{"compound": "NiTaSi", "space_group": "P-62m, #189", "system": "neutral Si-site vacancy (next to 3 Ni and 6 Ta), 27-atom supercell", "method": "r2SCAN", "DOS within ~0.4 eV of EF [states/eV per atom]": 0.652}
{"compound": "In5NiLa3", "space_group": "P31m, #157", "system": "Sn dopant on an In site (9-fold site), sublattice concentration 1/15", "method": "r2SCAN+SOC", "DOS within ~0.4 eV of EF [states/eV per atom]": 0.503}
{"compound": "InGaSe3", "space_group": "C2/m", "system": "sheet, 2 layers", "method": "r2SCAN+D3(BJ)", "VBM depth below vacuum [eV]": 6.31}
{"compound": "MgCd3Hg3S7", "space_group": "P1", "system": "Sb substituting for Hg (site 1 of 3), 1 in 6", "method": "r2SCAN", "substitution energy [eV]": 1.61}
{"compound": "GaBP2", "space_group": "Pmc21, #26", "system": "neutral Ga interstitial, 32-atom supercell", "method": "LDA", "remark": "doubtful", "net spin magnetisation per cell [μB]": 0.222, "maximum spin magnetic moment on a single atom [μB]": 0.055}
{"compound": "KTlCl2", "space_group": "P4/mmm", "system": "neutral Cl vacancy, 32-atom cell", "method": "PBEsol", "calculated width of the largest electronic gap close to EF [eV]": 1.897, "calculated energy gap between occupied and unoccupied states [eV]": 0.000}
{"compound": "RbKCuAs", "space_group": "Ama2", "method": "PBEsol", "volume per atom [Å³ per atom]": 28.7}
{"compound": "ScLa2Te2S2", "space_group": "I4/mmm, #139", "method": "PBEsol", "volume per atom [Å³ per atom]": 26.3}
{"compound": "Cu2GeS3", "space_group": "Imm2, #44", "system": "Cd dopant on a Cu site, sublattice concentration 1/10", "method": "HSE06", "DOS within ~0.4 eV of EF [states/eV per atom]": 0.091}
{"compound": "HfCu2S2Se", "space_group": "P-1, #2", "system": "As dopant on a Se site, sublattice concentration 1/4", "method": "HSE06", "remark": "doubtful: it includes the strain energy of another functional's geometry", "substitution energy [eV]": 1.67}
{"compound": "Co4HfAs2", "space_group": "P42/mnm, #136", "method": "r2SCAN", "remark": "doubtful", "volume per atom [Å³ per atom]": 13.2}
{"compound": "ZnZr3N", "space_group": "Cmcm, #63", "method": "r2SCAN", "a-axis lattice constant [angstrom]": 3.353, "unit cell dimension b [angstrom]": 11.48, "unit-cell parameter c [angstrom]": 8.886, "calculated density [g/cm³]": 6.857, "mean NN distance [angstrom]": 2.373, "shortest nearest-neighbor distance [angstrom]": 2.259}